crystal; method; remark; result
a single S adatom on bare tetragonal W2N(001), of the β-Mo2N type; RPBE; "the same calculation in r2SCAN+rVV10 missed its lab check on barriers; the surface is metastable, as it has a lower form"; "hopping barrier along the easiest diffusion direction 1.140 eV; second-lowest directional hopping barrier for surface diffusion 1.438 eV"
Sb_1 on Mg(0001); r2SCAN+rVV10; this method missed its lab check on barriers; hopping barrier along the easiest diffusion direction 0.116 eV
one copper adatom on a 1×1 commensurate silver overlayer two atomic layers thick on Pt(111); DFT-PBEsol; "not checked against measurements; the added element's arrangement is assumed"; hopping barrier along the easiest diffusion direction 0.064 eV
a single Cu adatom on one layer of pseudomorphic Ru on Mo(110); r2SCAN+rVV10; "not checked against measurements; a lower route may have been missed; the added element's arrangement is assumed"; hopping barrier along the easiest diffusion direction 0.614 eV
H_1 on Au(111); RPBE; the same calculation in r2SCAN+rVV10 missed its lab check on barriers; hopping barrier along the easiest diffusion direction 0.036 eV
adsorbed Au monomer on Ti(0001) stretched biaxially by 1.5%; r2SCAN+rVV10; not checked against measurements; hopping barrier along the easiest diffusion direction 0.114 eV
In_1 on W(100); DFT-PBEsol; the same calculation in r2SCAN+rVV10 missed its lab check on barriers; "hopping barrier along the easiest diffusion direction 0.824 eV; second-lowest directional hopping barrier for surface diffusion 1.168 eV; activation energy for adatom exchange with a surface atom 1.570 eV"
isolated Mo adatom on Ru(0001) with 25% Mg in the top layer; r2SCAN+rVV10; "not checked against measurements; the program warned about an electronic state; the slab's magnetism may be an artefact; the added element's arrangement is assumed"; hopping barrier along the easiest diffusion direction 2.422 eV
Ga_1 on Ir(100); r2SCAN+rVV10; this method missed its lab check on barriers; "hopping barrier along the easiest diffusion direction 0.908 eV; activation energy for adatom exchange with a surface atom 1.484 eV"
isolated W adatom on Al(111) with 25% Ag in the top layer; DFT-PBEsol; "not checked against measurements; the adatom is metastable, as it's lower once it enters or rearranges the surface; functionals disagree on its spin; the added element's arrangement is assumed"; hopping barrier along the easiest diffusion direction 0.204 eV
a single Pd adatom on bare CoSi2(111), ending in a Si-Co-Si trilayer; rev-vdW-DF2; the same calculation in r2SCAN+rVV10 missed its lab check on barriers; hopping barrier along the easiest diffusion direction 1.004 eV
Y_1 on Hf(0001); DFT-PBEsol; the same calculation in r2SCAN+rVV10 missed its lab check on barriers; hopping barrier along the easiest diffusion direction 0.072 eV
Au_1 on Nb(100); RPBE; the same calculation in r2SCAN+rVV10 missed its lab check on barriers; hopping barrier along the easiest diffusion direction 0.442 eV
single O adatom on uncoated GaAs(110); r2SCAN+rVV10; "this method missed its lab check on barriers; the saddle lies beneath the surface"; "hopping barrier along the easiest diffusion direction 1.876 eV; second-lowest directional hopping barrier for surface diffusion 2.018 eV"
isolated F adatom on single-layer MoTe2; HSE06//r2SCAN+rVV10; the same calculation in r2SCAN+rVV10 missed its lab check on barriers; hopping barrier along the easiest diffusion direction 0.329 eV
single Bi adatom on diamond(111):H with every top C atom bearing one H; rev-vdW-DF2; "the same calculation in r2SCAN+rVV10 missed its lab check on barriers; a barrier under about 0.01 eV isn't resolved"; hopping barrier along the easiest diffusion direction 0.000 eV